Computed values

* K2NaScF6(100) slab (I4/m), 11.9 Å film: GGA-PBEsol surface energy 0.6 J/m2